Computed values

glassy Ga<sub>2</sub>O<sub>3</sub>, H atom (neighbours Ga at 1.54 Å (which has 4 O); nearest O at 2.45 and 2.71 Å) at an O vacancy holding one H (charge -1; as H on metal; the missing O was bonded to 3 Ga; nearest metals Ga at 1.7 Å, Ga at 1.9 Å, Ga at 2.3 Å, Ga at 3.4 Å and Ga at 3.6 Å); LAK on r²SCAN geometries (remark: such values missed their lab check, which had only other elements; a learned potential made the glass; metals trap two of the electrons, and in HSE06 such forms are almost never as stable as charge +1); ²H quadrupolar coupling constant (C_Q) 0.078 MHz; asymmetry parameter η of the electric field gradient tensor 0.13
amorphous InGaZnO4 of low density (5.24 g/cm³), H atom (of a hydroxyl; nearest O at 0.984 and 1.83 Å; its O has In at 2.14 Å (which has 5 O), In at 2.16 Å (5 O), Zn at 2.26 Å (5 O)) at interstitial H (charge +1; as a hydroxyl; nearest metals In at 2.6 Å, Zn at 2.6 Å, Ga at 2.7 Å, In at 2.8 Å and Zn at 2.8 Å); HSE06 on r²SCAN geometries (remark: such values missed their lab check, which had only other elements; a learned potential made the glass); ²H quadrupolar coupling constant (C_Q) 0.240 MHz; asymmetry parameter η of the electric field gradient tensor 0.03
amorphous oxide with a metal composition of In:Ga:Zn = 2:1:3, H atom (of a hydroxyl; nearest O at 0.974 and 2.93 Å; its O has Zn at 2.23 Å (which has 4 O), Zn at 2.28 Å (5 O), In at 2.35 Å (6 O), In at 2.44 Å (6 O)) at interstitial H (charge -1; as a hydroxyl; nearest metals Zn at 2.5 Å, Zn at 2.6 Å, In at 2.7 Å, In at 2.9 Å and Zn at 2.9 Å); LAK on r²SCAN geometries (remark: such values missed their lab check, which had only other elements; a learned potential made the glass; it may ionize in a larger cell; metals trap two of the electrons, and in HSE06 such forms are almost never as stable as charge +1); ²H quadrupolar coupling constant (C_Q) 0.282 MHz; asymmetry parameter η of the electric field gradient tensor 0.02
amorphous oxide with a metal composition of In:Ga:Zn = 5:1:3, H atom (neighbours In at 1.88 Å (which has 5 O); nearest O at 2.68 and 2.91 Å) at an O vacancy holding two H (charge 0; as two H on metals; the missing O was bonded to 3 In and 1 Zn; nearest metals In at 1.9 Å, In at 2.5 Å, In at 2.5 Å, Zn at 2.6 Å and In at 3.6 Å); r2SCAN meta-GGA (remark: such values missed their lab check, which had only other elements; a learned potential made the glass); ²H quadrupolar coupling constant (C_Q) 0.034 MHz; asymmetry parameter η of the electric field gradient tensor 0.10
amorphous oxide with a metal composition of In:Ga:Zn = 1:4:1, H atom (of a hydroxyl; nearest O at 0.994 and 1.70 Å; its O has Ga at 1.86 Å (which has 4 O), In at 2.11 Å (5 O)) at interstitial H (charge -1; as a hydroxyl; nearest metals Ga at 2.4 Å, In at 2.4 Å, Ga at 2.6 Å, Ga at 2.7 Å and Ga at 3.3 Å); r2SCAN meta-GGA (remark: such values missed their lab check, which had only other elements; a learned potential made the glass; metals trap two of the electrons, and in HSE06 such forms are almost never as stable as charge +1; includes a lasting rearrangement of the glass); ²H quadrupolar coupling constant (C_Q) 0.208 MHz; asymmetry parameter η of the electric field gradient tensor 0.13
amorphous oxide with a metal composition of In:Ga:Zn = 4:2:3, H atom (of a hydroxyl; nearest O at 0.995 and 1.77 Å; its O has Ga at 1.89 Å (which has 5 O), Zn at 1.93 Å (4 O)) at interstitial H (charge +1; as a hydroxyl; nearest metals Ga at 2.3 Å, Zn at 2.4 Å, Ga at 2.8 Å, In at 3.1 Å and Zn at 3.2 Å); HSE06 on r²SCAN geometries (remark: such values missed their lab check, which had only other elements; a learned potential made the glass); ²H quadrupolar coupling constant (C_Q) 0.209 MHz; asymmetry parameter η of the electric field gradient tensor 0.05
amorphous oxide with a metal composition of In:Ga:Zn = 3:1:1, H atom (neighbours In at 1.86 Å (which has 4 O), Zn at 2.05 Å (3 O); nearest O at 2.73 and 2.82 Å) at an O vacancy holding two H (charge +2; as one H on metal and a hydroxyl; the missing O was bonded to 2 In and 2 Zn; nearest metals In at 2.0 Å, Zn at 2.2 Å, In at 2.4 Å, Zn at 2.7 Å and Zn at 3.1 Å); r2SCAN meta-GGA (remark: such values missed their lab check, which had only other elements; a learned potential made the glass); ²H quadrupolar coupling constant (C_Q) 0.038 MHz; asymmetry parameter η of the electric field gradient tensor 0.51
amorphous oxide with a metal composition of In:Ga:Zn = 2:1:1, H atom (of a hydroxyl; nearest O at 0.979 and 1.97 Å; its O has Ga at 1.93 Å (which has 5 O), In at 2.08 Å (6 O)) at interstitial H (charge -1; as a hydroxyl; nearest metals Ga at 2.4 Å, In at 2.7 Å, In at 2.9 Å, Zn at 2.9 Å and In at 3.1 Å); LAK on r²SCAN geometries (remark: such values missed their lab check, which had only other elements; a learned potential made the glass; the structure isn't a minimum in HSE06; it may ionize in a larger cell; metals trap two of the electrons, and in HSE06 such forms are almost never as stable as charge +1; includes a lasting rearrangement of the glass); ²H quadrupolar coupling constant (C_Q) 0.250 MHz; asymmetry parameter η of the electric field gradient tensor 0.11